DFT results

Formula	Case	Functional	Remark	Result
amorphous In-Zn mixed oxide with a molar In-to-Zn ratio of 2:1	In atom (bonded to 5 O at 2.12 to 2.25 Å), defect-free, melt-quenched sample 4	r2SCAN with semicore states	such values missed their lab check, which had only other elements; a learned potential made the glass	C_Q(¹¹⁵In) 203 MHz
amorphous In-Zn mixed oxide with a molar In-to-Zn ratio of 1:2	In atom (bonded to 6 O; 3.65 Å from the defect) at interstitial H (charge -1; as a hydroxyl; nearest metals Zn at 2.3 Å, Zn at 2.5 Å, In at 2.6 Å, In at 2.6 Å and In at 2.8 Å)	LAK on r2SCAN geometries	such values missed their lab check, which had only other elements; a learned potential made the glass; it may ionize in a larger cell; metals trap two of the electrons, and in HSE06 such forms are almost never as stable as charge +1; includes a lasting rearrangement of the glass	C_Q(¹¹⁵In) 100 MHz
amorphous In-Ga mixed oxide with a molar In-to-Ga ratio of 2:1	In atom (bonded to 5 O; to 6 O without the defect; 2.68 Å from the defect) at an O vacancy (charge +2; the missing O was bonded to 4 In; nearest metals In at 2.1 Å, In at 2.2 Å, In at 2.4 Å, In at 2.7 Å and In at 3.2 Å)	DFT (r2SCAN)	such values missed their lab check, which had only other elements; a learned potential made the glass; the sign means little, as η is near 1	C_Q(¹¹⁵In) -214 MHz; asymmetry η_Q of the quadrupole coupling tensor 0.90
amorphous In-Ga-Zn-O (In:Ga:Zn = 2:3:1)	In atom (bonded to 6 O; 3.80 Å from the defect) at an O vacancy with one H 5.5 Å away (charge +1; as H on metal; the missing O was bonded to 1 In and 2 Ga; the metals nearest to the vacant site are Ga at 1.8 Å, Ga at 2.1 Å, In at 2.3 Å, Ga at 2.8 Å and Ga at 3.3 Å)	HSE06 on r2SCAN geometries	such values missed their lab check, which had only other elements; a learned potential made the glass	C_Q(¹¹⁵In) 96 MHz
amorphous In-Zn mixed oxide with a molar In-to-Zn ratio of 5:1	In atom (bonded to 6 O; to 5 O without the defect; 2.70 Å from the defect) at interstitial H (charge +1; as a hydroxyl; nearest metals Zn at 2.5 Å, Zn at 2.5 Å, In at 2.7 Å, In at 2.7 Å and In at 2.8 Å)	LAK on r2SCAN geometries	such values missed their lab check, which had only other elements; a learned potential made the glass	C_Q(¹¹⁵In) 212 MHz
amorphous In-Ga-Zn-O (In:Ga:Zn = 3:1:1)	In atom (bonded to 6 O; 2.71 Å from the defect) at an O vacancy holding two H (charge +2; as one H on metal and a hydroxyl; the missing O was bonded to 4 In; nearest metals In at 2.1 Å, In at 2.5 Å, In at 2.6 Å, In at 3.1 Å and In at 3.7 Å)	DFT (r2SCAN)	such values missed their lab check, which had only other elements; a learned potential made the glass; the sign means little, as η is near 1	C_Q(¹¹⁵In) 216 MHz; asymmetry η_Q of the quadrupole coupling tensor 0.95
amorphous InGaZnO4	In atom (bonded to 6 O and 1 H; to 6 O without the defect; 2.08 Å from the defect) at an O vacancy with one H 4.2 Å away (charge -1; as H on metal; the missing O was bonded to 2 In, 1 Ga and 1 Zn; the metals nearest to the vacant site are In at 1.6 Å, In at 2.0 Å, Zn at 2.2 Å, Ga at 3.3 Å and Ga at 3.4 Å)	HSE06 on r2SCAN geometries	such values missed their lab check, which had only other elements; a learned potential made the glass; metals trap two of the electrons, and in HSE06 such forms are almost never as stable as charge +1	C_Q(¹¹⁵In) -152 MHz
amorphous In-Ga-Zn oxide (In:Ga:Zn = 10:1:1)	In atom (bonded to 5 O; 3.70 Å from the defect) at an O vacancy holding one H (charge +1; as H on metal; the missing O was bonded to 3 In and 1 Ga; nearest metals Ga at 1.9 Å, In at 2.3 Å, In at 2.5 Å, In at 2.8 Å and In at 3.5 Å)	DFT (r2SCAN)	such values missed their lab check, which had only other elements; a learned potential made the glass	C_Q(¹¹⁵In) 180 MHz; asymmetry η_Q of the quadrupole coupling tensor 0.33
amorphous In-Ga-Zn-O (In:Ga:Zn = 3:2:1)	In atom (bonded to 6 O; 3.95 Å from the defect) at an O vacancy holding one H (charge -1; as H on metal; the missing O was bonded to 2 In, 1 Ga and 1 Zn; nearest metals Zn at 1.8 Å, Ga at 2.0 Å, In at 2.2 Å, In at 2.6 Å and In at 3.3 Å)	LAK on r2SCAN geometries	such values missed their lab check, which had only other elements; a learned potential made the glass; it may ionize in a larger cell; metals trap two of the electrons, and in HSE06 such forms are almost never as stable as charge +1; includes a lasting rearrangement of the glass	C_Q(¹¹⁵In) 146 MHz
amorphous In-Zn mixed oxide with a molar In-to-Zn ratio of 1:1	In atom (bonded to 5 O at 2.02 to 2.20 Å), defect-free, melt-quenched sample 6	LAK on r2SCAN geometries	such values missed their lab check, which had only other elements; a learned potential made the glass	C_Q(¹¹⁵In) 310 MHz
amorphous In2O3	In atom (bonded to 5 O; 3.42 Å from the defect) at an O vacancy (charge 0; the missing O was bonded to 4 In; nearest metals In at 1.7 Å, In at 2.0 Å, In at 2.3 Å, In at 2.7 Å and In at 3.4 Å)	HSE06 on r2SCAN geometries	such values missed their lab check, which had only other elements; a learned potential made the glass	C_Q(¹¹⁵In) 334 MHz